DFT results

C3H6Te [P21/c] | r²SCAN+D3(BJ) | E_f 0.03 eV/atom